1. amorphous ternary oxide containing gallium and zinc in a mole ratio of 2 to 1, O atom (bonded to 2 Ga and 2 Zn; 2.41 Å from the defect) at an O vacancy holding two H (charge 0; as two H on metals; the missing O was bonded to 2 Ga and 2 Zn; nearest metals Ga at 2.2 Å, Ga at 2.4 Å, Zn at 2.5 Å, Zn at 2.6 Å and Ga at 3.6 Å): HSE06 on r²SCAN geometries (remark: such values missed their lab check; a learned potential made the glass) C_Q(¹⁷O) 1.94 MHz
2. amorphous ternary oxide containing gallium and zinc in a mole ratio of 1 to 2, O atom (bonded to 3 Zn at 1.84 to 1.87 Å), defect-free, quenched sample 3: r2SCAN (remark: such values missed their lab check; a learned potential made the glass) C_Q(¹⁷O) 4.87 MHz, electric field gradient asymmetry parameter 0.29
3. amorphous In-Ga oxide (In:Ga = 1:2), O atom (bonded to 3 In and 1 Ga; 2.74 Å from the defect) at an O vacancy (charge 0; the missing O was bonded to 2 In and 2 Ga; nearest metals Ga at 1.5 Å, In at 1.8 Å, In at 2.2 Å, Ga at 2.5 Å and Ga at 3.7 Å): LAK on r²SCAN geometries (remark: such values missed their lab check; a learned potential made the glass) C_Q(¹⁷O) 3.84 MHz
4. amorphous ternary oxide containing indium and gallium in a mole ratio of 1 to 5, O atom (bonded to 1 In and 2 Ga at 1.84 to 2.15 Å), defect-free, quenched sample 8: HSE06 on r²SCAN geometries (remark: such values missed their lab check; a learned potential made the glass; the sign means little, as η is near 1) C_Q(¹⁷O) 4.95 MHz
5. a-In–Ga–Zn–O with cation ratio In:Ga:Zn = 1:4:1, O atom (bonded to 1 In and 2 Ga at 1.84 to 2.17 Å), defect-free, quenched sample 8: HSE06 on r²SCAN geometries (remark: such values missed their lab check; a learned potential made the glass) C_Q(¹⁷O) 3.99 MHz
6. amorphous Ga-Zn oxide (Ga:Zn = 1:1), O atom (bonded to 2 Ga and 1 Zn; 3.30 Å from the defect) at an O vacancy with one H 2.4 Å away (charge -1; as H on metal; the missing O was bonded to 1 Ga and 2 Zn; the metals nearest to the vacant site are Ga at 1.4 Å, Zn at 1.6 Å, Zn at 1.7 Å, Ga at 3.3 Å and Ga at 3.4 Å): HSE06 on r²SCAN geometries (remark: such values missed their lab check; a learned potential made the glass; metals trap two of the electrons; the sign means little, as η is near 1) C_Q(¹⁷O) 3.94 MHz
7. a-In–Ga–Zn–O with cation ratio In:Ga:Zn = 1:2:1, O atom (of a hydroxyl; neighbours Zn at 1.95 Å (which has 4 O), Zn at 1.95 Å (4 O), In at 2.64 Å (4 O); H at 0.979 Å; 0.98 Å from the defect) at interstitial H (charge -1; as a hydroxyl; nearest metals Zn at 2.3 Å, Zn at 2.4 Å, Ga at 2.6 Å, Zn at 2.8 Å and Ga at 3.1 Å): r2SCAN (remark: such values missed their lab check; a learned potential made the glass; metals trap two of the electrons, and in HSE06 such forms are almost never as stable as charge +1; the sign means little, as η is near 1) C_Q(¹⁷O) 5.94 MHz, electric field gradient asymmetry parameter 0.80
8. InGaZnO4 (amorphous, low density, 4.75 g/cm³), O atom (bonded to 2 Ga and 1 Zn; 2.56 Å from the defect) at an O vacancy holding two H (charge 0; as two H on metals; the missing O was bonded to 2 In, 1 Ga and 1 Zn; nearest metals In at 2.0 Å, Ga at 2.3 Å, Zn at 2.6 Å, In at 2.6 Å and Zn at 3.5 Å): LAK on r²SCAN geometries (remark: such values missed their lab check; a learned potential made the glass; includes a lasting rearrangement of the glass) C_Q(¹⁷O) 4.65 MHz
9. amorphous In-Zn oxide (In:Zn = 1:2), O atom (bonded to 4 Zn; 3.49 Å from the defect) at an O vacancy (charge 0; the missing O was bonded to 1 In and 3 Zn; nearest metals Zn at 1.7 Å, In at 2.4 Å, Zn at 2.4 Å, Zn at 2.7 Å and Zn at 3.0 Å): HSE06 on r²SCAN geometries (remark: such values missed their lab check; a learned potential made the glass) C_Q(¹⁷O) -3.02 MHz
10. amorphous Ga-Zn oxide (Ga:Zn = 5:1), O atom (bonded to 2 Ga and 1 Zn; 3.90 Å from the defect) at interstitial H (charge -1; as a hydroxyl; nearest metals Zn at 2.5 Å, Ga at 2.5 Å, Ga at 2.5 Å, Ga at 2.6 Å and Ga at 2.8 Å): r2SCAN (remark: such values missed their lab check; a learned potential made the glass; metals trap two of the electrons; includes a lasting rearrangement of the glass) C_Q(¹⁷O) 5.35 MHz, electric field gradient asymmetry parameter 0.46
11. amorphous ternary oxide containing indium and gallium in a mole ratio of 2 to 1, O atom (bonded to 3 In and 1 Ga; 3.49 Å from the defect) at an O vacancy holding two H (charge +2; as one H on metal and a hydroxyl; the missing O was bonded to 1 In and 2 Ga; nearest metals Ga at 2.0 Å, Ga at 2.1 Å, In at 2.4 Å, In at 3.0 Å and Ga at 3.7 Å): r2SCAN (remark: such values missed their lab check; a learned potential made the glass) C_Q(¹⁷O) 2.32 MHz, electric field gradient asymmetry parameter 0.60
12. amorphous ternary oxide containing indium and zinc in a mole ratio of 2 to 1, O atom (bonded to 3 In and 1 Zn; 3.62 Å from the defect) at an O vacancy holding one H (charge +1; as H on metal; the missing O was bonded to 1 In and 2 Zn; nearest metals Zn at 1.9 Å, In at 1.9 Å, Zn at 2.4 Å, In at 3.4 Å and In at 3.5 Å): r2SCAN (remark: such values missed their lab check; a learned potential made the glass; the sign means little, as η is near 1) C_Q(¹⁷O) 0.97 MHz, electric field gradient asymmetry parameter 0.97
13. a-In–Ga–Zn–O with cation ratio In:Ga:Zn = 1:3:6, O atom (neighbours Ga at 1.86 Å (which has 4 O), Ga at 1.89 Å (4 O), In at 2.17 Å (7 O); 3.36 Å from the defect) at an O vacancy (charge +2; the missing O was bonded to 1 Ga and 2 Zn; nearest metals Zn at 2.3 Å, Zn at 2.4 Å, Zn at 2.9 Å, Ga at 3.0 Å and Ga at 3.1 Å): LAK on r²SCAN geometries (remark: such values missed their lab check; a learned potential made the glass; includes a lasting rearrangement of the glass) C_Q(¹⁷O) 4.29 MHz, electric field gradient asymmetry parameter 0.64
14. a-In–Ga–Zn–O with cation ratio In:Ga:Zn = 3:2:1, O atom (bonded to 1 In, 2 Ga and 1 Zn; 2.51 Å from the defect) at an O vacancy holding one H (charge +1; as H on metal; the missing O was bonded to 2 In, 1 Ga and 1 Zn; nearest metals Ga at 1.8 Å, Zn at 2.1 Å, In at 2.2 Å, In at 2.5 Å and In at 3.4 Å): r2SCAN (remark: such values missed their lab check; a learned potential made the glass; the sign means little, as η is near 1) C_Q(¹⁷O) 1.77 MHz, electric field gradient asymmetry parameter 0.97
15. amorphous In-Ga-Zn oxide (In:Ga:Zn = 2:1:2), O atom (bonded to 1 In and 3 Zn; 3.92 Å from the defect) at interstitial H (charge -1; as a hydroxyl; nearest metals Zn at 2.4 Å, In at 2.5 Å, Zn at 2.6 Å, Zn at 3.0 Å and In at 3.0 Å): r2SCAN (remark: such values missed their lab check; a learned potential made the glass; it may ionize in a larger cell; metals trap two of the electrons, and in HSE06 such forms are almost never as stable as charge +1; includes a lasting rearrangement of the glass) C_Q(¹⁷O) -1.13 MHz, electric field gradient asymmetry parameter 0.24
16. a-In–Ga–Zn–O with cation ratio In:Ga:Zn = 2:1:3, O atom (bonded to 2 In and 1 Ga; 2.96 Å from the defect) at an O vacancy (charge 0; the missing O was bonded to 2 In and 1 Zn; nearest metals In at 2.0 Å, Zn at 2.3 Å, In at 2.6 Å, Zn at 2.6 Å and In at 3.0 Å): r2SCAN (remark: such values missed their lab check; a learned potential made the glass; it may ionize in a larger cell; the sign means little, as η is near 1) C_Q(¹⁷O) 4.96 MHz, electric field gradient asymmetry parameter 0.94
17. amorphous ternary oxide containing indium and gallium in a mole ratio of 1 to 1, O atom (bonded to 2 In and 2 Ga; 3.22 Å from the defect) at interstitial H (charge -1; as a hydroxyl; nearest metals Ga at 2.4 Å, In at 2.7 Å, In at 2.8 Å, Ga at 3.0 Å and Ga at 3.1 Å): HSE06 on r²SCAN geometries (remark: such values missed their lab check; a learned potential made the glass; it may ionize in a larger cell; metals trap two of the electrons, and in HSE06 such forms are almost never as stable as charge +1) C_Q(¹⁷O) 2.56 MHz
18. amorphous In-Ga-Zn oxide (In:Ga:Zn = 2:3:1), O atom (bonded to 2 In and 1 Zn; 3.67 Å from the defect) at an O vacancy holding two H (charge +2; as one H on metal and a hydroxyl; the missing O was bonded to 1 In, 2 Ga and 1 Zn; nearest metals Ga at 1.8 Å, Ga at 2.3 Å, In at 2.4 Å, Zn at 2.8 Å and Ga at 3.4 Å): HSE06 on r²SCAN geometries (remark: such values missed their lab check; a learned potential made the glass) C_Q(¹⁷O) 7.34 MHz
19. amorphous ternary oxide containing indium and zinc in a mole ratio of 5 to 1, O atom (bonded to 4 In; to 3 In without the defect; 3.68 Å from the defect) at an O vacancy with one H 2.8 Å away (charge -1; as H on metal; the missing O was bonded to 3 In; the metals nearest to the vacant site are In at 1.5 Å, In at 1.9 Å, In at 2.3 Å, In at 2.8 Å and In at 3.4 Å): r2SCAN (remark: such values missed their lab check; a learned potential made the glass; metals trap two of the electrons, and in HSE06 such forms are almost never as stable as charge +1) C_Q(¹⁷O) 4.19 MHz, electric field gradient asymmetry parameter 0.30
20. amorphous In-Ga-Zn oxide (In:Ga:Zn = 5:1:3), O atom (bonded to 2 In and 1 Zn; 2.90 Å from the defect) at an O vacancy with one H 2.5 Å away (charge -1; as H on metal; the missing O was bonded to 2 In, 1 Ga and 1 Zn; the metals nearest to the vacant site are In at 1.8 Å, In at 1.9 Å, In at 2.7 Å, In at 3.3 Å and Ga at 3.6 Å): LAK on r²SCAN geometries (remark: such values missed their lab check; a learned potential made the glass; it may ionize in a larger cell; metals trap two of the electrons, and in HSE06 such forms are almost never as stable as charge +1) C_Q(¹⁷O) 2.97 MHz